Computed values

formula, symmetry, case, functional, remark, electron affinity [eV], experimental value
ferroelectric sodium nitrite(010) surface, -, 8.1 Å film, DFT (r2SCAN), -, 4.39, -
arsenic telluride, #12, "atomically thin sheet, 1 layer", PBE+D3(BJ), -, 4.06, -
wurtzite AlP, P63mc, "(10-10) surface, 10.0 Å film", AM05, -, 3.80, -
stishovite (SiO2), P42/mnm, "(001) surface, 5.4 Å film", DFT (r2SCAN), -, 3.26, SiO2 (phase not stated): electron affinity = 0.9 eV
wurtzite aluminum nitride(10-10) surface, #186, 10.8 Å film, HSE06@PBE, -, 2.58, AlN (P63mc): electron affinity = 1.9 eV
anatase hafnium oxide(001) surface, -, 5.3 Å film, DFT-PBE, -, 2.09, HfO2 (phase not stated): electron affinity = 2.7 eV
SnBiSbTe4, R3m, "sheet, 1 layer", PBE+rVV10L, doubtful, 4.30, -
hexagonal lanthanum chloride(0001) surface, #176, 10.8 Å film, DFT (LDA), -, 3.12, -
potassium nitrate phase IV(010) surface, -, 10.6 Å film, PBEsol+D3, -, 3.57, -
Y2ScAlO6(11-20) surface, #187, 5.3 Å film, LAK, -, 1.78, -
ScInN2, -, "(11-20) surface slab, about 7 Å thick, with Y for the outermost Sc", RPBE, -, 2.80, -
vacancy-ordered double perovskite Cs2TeCl6, Fm-3m, "(111) surface, 6.2 Å film", hybrid DFT (HSE06), -, 3.01, -
Sb2STe2, #160, "atomically thin sheet, 2 layers", DFT (LDA), doubtful, 5.66, -
Cs2BrI(110) surface, #123, 9.3 Å film, HSE06@PBE, -, 1.28, -
AgCuClBr(11-20) surface, #156, 6.0 Å film, DFT-PBEsol, -, 4.09, -
sinoite (disilicon dinitride oxide), -, "(010) surface plane, 11.1 Å film", DFT (LDA), -, 3.59, -